DFT results

Formula, Functional, Result
TaSb2(001) [C2/m]/AlInN2(110) [Pmc2_1] [wurtzite (10-10)] interface, r²SCAN+rVV10, closest atomic contact across the interface 1.99 angstrom; dipole potential step across the interface 0.0170 eV
Ag(100) [Fm-3m]/Ca4Sb2O(001) [I4/mmm] interface, r²SCAN+rVV10, closest atomic contact across the interface 2.81 angstrom; dipole potential step across the interface 1.30 eV
CaAg(010) [Cmcm]/Ba2ZnAs2(010) [Ibam] interface, r²SCAN+rVV10, closest atomic contact across the interface 3.11 angstrom; dipole potential step across the interface 0.795 eV
VNi3(112) [I4/mmm]/SnS2(0001) [P-3m1] interface, r²SCAN+rVV10, closest atomic contact across the interface 2.08 angstrom; dipole potential step across the interface -0.571 eV
HfSi(001) [Pnma]/BaMg2P2(0001) [P-3m1] interface, r²SCAN+rVV10, closest atomic contact across the interface 2.54 angstrom; dipole potential step across the interface 0.792 eV
RhSi(110) [P2_13]/InGaP2(112) [P-4m2] [zincblende (110)] interface, r²SCAN+rVV10, closest atomic contact across the interface 2.21 angstrom; dipole potential step across the interface 0.468 eV
"I4/mmm TiAl3(001) on Cc Cu2GeS3(010), fit 2", r²SCAN+rVV10, closest atomic contact across the interface 2.35 angstrom; dipole potential step across the interface -0.464 eV
PtCoO2(01-12) [R-3m]/Ge(110) [Fd-3m] interface, r²SCAN+rVV10, closest atomic contact across the interface 1.94 angstrom; dipole potential step across the interface 0.449 eV
Pd(100) [Fm-3m]/Y2GeO5(20-1) [C2/c] interface, r²SCAN+rVV10, closest atomic contact across the interface 2.05 angstrom; dipole potential step across the interface 1.02 eV
Fm-3m NbN(100) on P3121 Te(10-10), r²SCAN+rVV10, closest atomic contact across the interface 2.87 angstrom; dipole potential step across the interface -1.72 eV
BiPO4(10-10) [P3_121]/YVO4(100) [I4_1/amd] interface, r²SCAN+rVV10, closest atomic contact across the interface 2.23 angstrom
"F-43m CuI(100) on F-43m InP(100), fit 2", r²SCAN+rVV10, closest atomic contact across the interface 2.19 angstrom; dipole potential step across the interface 0.136 eV
P-3m1 TiTe2(0001) on F-43m BeTe(110), r²SCAN+rVV10, closest atomic contact across the interface 3.87 angstrom; dipole potential step across the interface 0.191 eV
Au(100) [Fm-3m]/SiC2N4(100) [Pn-3m] interface, r²SCAN+rVV10, closest atomic contact across the interface 2.19 angstrom; dipole potential step across the interface -1.79 eV
Ag(111) [Fm-3m]/Ba2HfS4(001) [I4/mmm] interface, r²SCAN+rVV10, closest atomic contact across the interface 2.73 angstrom; dipole potential step across the interface 1.46 eV
TiSi(001) [Pnma]/CaWO4(112) [I4_1/a] interface, r²SCAN+rVV10, closest atomic contact across the interface 1.98 angstrom; dipole potential step across the interface 0.108 eV